1. Co1 Fe2 Ni1 (space group Pmmm, #47), -2% biaxial strain parallel to (001): PET-OMat-S (machine-learned potential) energy relative to the unstrained cell 12.39 meV/atom, mean in-plane stress, positive in tension -10.30 GPa
2. 3C-carborundum (space group F-43m, #216), uniaxial [110] strain of +1%: MEAM (force field) energy relative to the unstrained cell 1.069 meV/atom, uniaxial stress, positive in tension 3.310 GPa